At the revPBE level, an atomically thin sheet of NiClI [#160] (number of layers: 1) shows a net magnetic moment μ of 0.7 μB per atom. At the RPBE level, a (0001)-oriented slab of Co (with a thickness of about 8 Å) shows a net magnetic moment μ of 1.7 μB per atom. According to PBE, the (0 0 1) NiO surface [#225] (slab thickness = 12.6 Å) (remark: not the ground state; doubtful: the run may have ended in a false, metastable or unconverged electronic or spin state) has a net magnetic moment μ of 0.7 μB per atom. According to r2SCAN, the (010) surface of β-FeB [Pnma] (7.4 Å film) has a net magnetic moment μ of 1.0 μB per atom. At the r2SCAN+rVV10 level, TiV3O8 [#12] shows a net magnetic moment μ of 0.2 μB per atom. At the PBEsol level, the (1 0 0) TiVO4 surface [#119] (slab thickness = 7.5 Å) shows a net magnetic moment μ of 0.1 μB per atom. At the PBEsol level, a (100) film of MoO2 (about 9 Å thick) (remark: doubtful: the run may have ended in a false, metastable or unconverged electronic or spin state) shows a net magnetic moment μ of 0.3 μB per atom. At the WC level, an atomically thin sheet of CdMnBr4 shows a net magnetic moment μ of 0.8 μB per atom. According to r2SCAN, an atomically thin sheet of W2MoReSe8 has a net magnetic moment μ of 0.1 μB per atom. At the r2SCAN level, NiFe7N2 [#123] shows a net magnetic moment μ of 2.0 μB per atom. At the r2SCAN level, the (1 0 0) MgCoO2 surface [#31] (slab thickness = 6.6 Å) (remark: not the ground state) shows a net magnetic moment μ of 0.8 μB per atom. At the PBEsol level, the (0001) ilmenite-type MnNiO3 surface (slab thickness = 9.1 Å) (remark: not the ground state; doubtful) shows a net magnetic moment μ of 1.0 μB per atom.